Simulation summary

compound, case, theory, intrinsic atomic orbital charge on Mg [e], intrinsic atomic orbital charge on the glycinate ligand [e], mean intrinsic atomic orbital charge per water ligand [e], intrinsic atomic orbital charge on the hydroxide ligand [e], intrinsic atomic orbital charge on the most positive H [e]
[Mg(C2H4NO2)(OH)(H2O)3] species in an aqueous medium, "octahedral, singlet, ligand bound by 1 amine N and 1 carboxyl O; ligand, in any protonation state: glycinate", ωB97M-V/SMD//B3LYP-D4 with no outer waters, 1.64, -0.87, 0.02, -0.84, 0.430